With r2SCAN+rVV10, we obtain for Sn_6 cluster on monolayer MoS2 (most stable structure located, not reacted with the substrate) (remark: this method missed its lab check) a binding energy per atom relative to isolated adatoms (positive = bound) of 1.61 eV, a ΔE for detaching one adatom to infinite separation on the surface of 2.30 eV, a cluster binding energy per atom with respect to atoms in vacuum (> 0 if bound) of 2.79 eV, a fragmentation energy into adsorbed clusters of 4 and 2 atoms of 2.75 eV and a fragmentation energy into adsorbed clusters of 3 and 3 atoms of 2.89 eV.
With DFT (PBEsol), we obtain for a 4-atom Au cluster on W(110) (lowest form found, unreacted with the surface) (remark: the same calculation in r2SCAN+rVV10 missed its lab check; a larger cell may hold a lower, longer shape) a binding energy per atom relative to isolated adatoms (positive = bound) of 0.05 eV, a ΔE for detaching one adatom to infinite separation on the surface of 0.05 eV, an energy per atom relative to the bulk metal of -0.44 eV, a cluster binding energy per atom with respect to atoms in vacuum (> 0 if bound) of 4.17 eV and a fragmentation energy into adsorbed clusters of 2 and 2 atoms of 0.06 eV.
With r2SCAN+rVV10, we obtain for Co(0001)-supported Co4 cluster (most stable structure located, not reacted with the substrate) (remark: this method missed its lab check) a binding energy per atom relative to isolated adatoms (positive = bound) of 0.26 eV, a ΔE for detaching one adatom to infinite separation on the surface of 0.39 eV, a cluster binding energy per atom with respect to atoms in vacuum (> 0 if bound) of 4.21 eV and a fragmentation energy into adsorbed clusters of 2 and 2 atoms of 0.76 eV.
Calculations on Al_4 cluster on monolayer WS2 (most stable structure located, not reacted with the substrate) with HSE06+D3(BJ)//r2SCAN+rVV10 (remark: the same calculation in r2SCAN+rVV10 missed its lab check; the program warned about an electronic state) yield a binding energy per atom relative to isolated adatoms (positive = bound) of 0.92 eV.